Simulation summary

Within hybrid DFT (HSE06), rhombohedral MgBeMo₂N₄ (R3m, no. 160) is found to have a calculated band gap of 0.0 eV.

Within r2SCAN+rVV10, Au2SnMoS6 (Pm) is found to have a calculated band gap of 0.1 eV.

Na2SnOsO6 (P-1) was studied in hybrid DFT (HSE06), where its calculated band gap equals 2.0 eV.

Within DFT (r2SCAN), MoFeSi (Pnma) is found to have a calculated band gap of 0.0 eV.

orthorhombic Pt₃HgCd₂ (Cmmm, no. 65) was studied in hybrid DFT (HSE06), where its calculated band gap equals 0.0 eV.

rhombohedral Ca₃Pm₃TlGeN₂ (R3̄m, no. 166) was studied in r2SCAN+rVV10 (remark: 4f levels left out), where its calculated band gap equals 0.0 eV.

rock-salt RbF (Fm-3m) was studied in hybrid DFT (HSE06), where its calculated band gap equals 7.7 eV. Experimentally, it has a band gap of 10.3 eV (rock salt, mostly low-temperature values).

Within DFT (r2SCAN), cubic Zr₁₆N₁₅ (Im3̄m, no. 229) is found to have a calculated band gap of 0.0 eV.

Within DFT (r2SCAN), tetragonal ErCrCoSi₂ (P4/mmm, no. 123) (remark: 4f levels left out) is found to have a calculated band gap of 0.0 eV.

BaFeInO4 (P21) was studied in r2SCAN+U, where its calculated band gap equals 1.9 eV.

Cu2FeAlO5 (Pna21) was studied in r2SCAN+U, where its calculated band gap equals 1.0 eV.

monoclinic Ni₂SbP (P2₁/m, no. 11) was studied in r2SCAN+rVV10, where its calculated band gap equals 0.0 eV.

β-rhenium(IV) oxide was studied in hybrid DFT (HSE06), where its calculated band gap equals 1.1 eV.

orthorhombic CaCo₂AlSi₂ (Amm2, no. 38) was studied in DFT (r2SCAN), where its calculated band gap equals 0.0 eV.

Within DFT (r2SCAN), tetragonal Sr₂TiGeO₆ (I4₁/amd, no. 141) is found to have a calculated band gap of 2.7 eV.

triclinic BaIrO₅ (P1̄, no. 2) was studied in r2SCAN+rVV10, where its calculated band gap equals 0.1 eV.